When Na7LiTe4 (space group P-43m) is calculated with r²SCAN, the mean atomic volume is 31 Å³ per atom.

When MgCd3S2Se2 (space group Pm) is calculated with GGA-PBEsol, the mean atomic volume is 26 Å³ per atom.

When Na3LiTe2 (space group P-4m2) is calculated with GGA-PBEsol, the mean atomic volume is 30 Å³ per atom.

When CsHgBiF6 (space group P312) is calculated with HISS, the mean atomic volume is 23 Å³ per atom.

We ran MACE-MPA-0 (machine-learned potential) on IrPdCuAl (space group F-43m) and found that its mean atomic volume is 14 Å³ per atom.

We ran GGA-PBEsol on Zn3HfTi2N6 (space group C2/m) and found that its mean atomic volume is 10 Å³ per atom.

When MgCdSnS3 (space group P3m1) is calculated with PET-OMat-S (machine-learned potential), the mean atomic volume is 21 Å³ per atom.

When CuY3N2S2 (space group P-4m2) is calculated with MACE-MPA-0 (machine-learned potential), the mean atomic volume is 21 Å³ per atom.

When Cu3PTe4 (space group P-43m) is calculated with SG4, the mean atomic volume is 25 Å³ per atom.

When NbSi5C6 (space group P3m1) is calculated with MS-PBEl, the mean atomic volume is 11 Å³ per atom.

When Ba3SiO (space group Imma) (at 4.5 GPa) is calculated with r²SCAN, the mean atomic volume is 28 Å³ per atom.

We ran r2SCAN+SOC on Ba2InAuAs2 (space group P-6m2) and found that its mean atomic volume is 30 Å³ per atom.

When KRhF6 (space group R-3) (at 10 GPa) is calculated with PET-OMat-S (machine-learned potential), the mean atomic volume is 12 Å³ per atom.

When Hf4PbGeAs6 (space group I-42m) is calculated with GGA-PBEsol, the mean atomic volume is 19 Å³ per atom.

When Al2PAs (space group P3m1) (-2.4% biaxial strain in the (0001) plane) is calculated with r²SCAN, the mean atomic volume is 21 Å³ per atom.

We ran MACE-MPA-0 (machine-learned potential) on SrSi4O9 (space group C2) and found that its mean atomic volume is 11 Å³ per atom.